* Fe6GaGe (P4/mmm): DFT (r2SCAN) formation energy -0.1 eV atom⁻¹
* BaIn2Se4 (Cccm): DFT-PBE formation energy -1.0 eV atom⁻¹